Crystal; Space group; System; Theory; Remark; Result
AlCaSi; No. 109; substitutional Sb on the Si site, 1/10 substitution; DFT-PBEsol; -; electronic DOS in a window of about ±0.4 eV centered on the Fermi energy 0.332 states/eV per atom
Nb5Si3 (pentaniobium trisilicide); No. 69; substitutional W on the Nb site (4-fold site), 1/20 substitution; hybrid DFT (HSE06); -; electronic DOS in a window of about ±0.4 eV centered on the Fermi energy 0.357 states/eV per atom
Al2Ru3Ti; No. 123; -; optB88-vdW; -; electronic DOS in a window of about ±0.4 eV centered on the Fermi energy 0.615 states/eV per atom
D03 triiron silicide; -; substitutional In on the Si site, 12.5% In-doped; mBEEF; -; "electronic DOS in a window of about ±0.4 eV centered on the Fermi energy 0.784 states/eV per atom; DOS spin polarization near EF -35.31 %"
SnTaHfS6; No. 156; -; MS-B86bl; -; electronic DOS in a window of about ±0.4 eV centered on the Fermi energy 0.228 states/eV per atom
PtRu6Ta5; No. 12; -; MS0; -; electronic DOS in a window of about ±0.4 eV centered on the Fermi energy 0.566 states/eV per atom
Hf2TiCrN4; I-4m2; -; DFT-PBEsol; -; "electronic DOS in a window of about ±0.4 eV centered on the Fermi energy 0.444 states/eV per atom; DOS spin polarization near EF 16.16 %; maximum local spin moment 2.292 Bohr magnetons"
ordered In0.75Ga0.25P0.5Sb0.5; No. 6; neutral Sb vacancy (next to 1 Ga and 3 In), 32-atom supercell; optB88-vdW; -; electronic DOS in a window of about ±0.4 eV centered on the Fermi energy 0.151 states/eV per atom
CrSi4P4; P1; S substituting for P (site 1 of 4), 1 in 16; DFT (r2SCAN); -; "electronic DOS in a window of about ±0.4 eV centered on the Fermi energy 0.198 states/eV per atom; M_tot per cell 7 Bohr magnetons; maximum local spin moment 2.341 Bohr magnetons"
Ni4SrO8; No. 166; -; vdW-DF2; -; "electronic DOS in a window of about ±0.4 eV centered on the Fermi energy 0.599 states/eV per atom; DOS spin polarization near EF 42.39 %; maximum local spin moment 0.997 Bohr magnetons"
Pt7Al; Fm-3m; -; optB86b-vdW; -; electronic DOS in a window of about ±0.4 eV centered on the Fermi energy 0.993 states/eV per atom
TiSn2S6; -; V substituting for Sn in a sheet, 25% V; DFT-PBEsol; doubtful: the moment doesn't fit the electron count, so bands are partly filled on this k-mesh; "electronic DOS in a window of about ±0.4 eV centered on the Fermi energy 0.313 states/eV per atom; DOS spin polarization near EF 41.66 %; M_tot per cell 0.886 Bohr magnetons; maximum local spin moment 0.715 Bohr magnetons"
PtBaSi3; No. 107; neutral Pt-on-Si antisite (5-fold site), 25-atom supercell; r2SCAN+rVV10; -; electronic DOS in a window of about ±0.4 eV centered on the Fermi energy 0.301 states/eV per atom
AlNiRuTi; No. 216; -; DFT-PBEsol; -; electronic DOS in a window of about ±0.4 eV centered on the Fermi energy 0.687 states/eV per atom
ordered ScCu2Al0.5Ga2.5; No. 65; -; DFT (r2SCAN); -; electronic DOS in a window of about ±0.4 eV centered on the Fermi energy 0.277 states/eV per atom
ordered TaW0.5Mo0.5S4; No. 156; neutral W-on-Ta antisite (site 1 of 2), 48-atom supercell; rVV10; -; electronic DOS in a window of about ±0.4 eV centered on the Fermi energy 0.319 states/eV per atom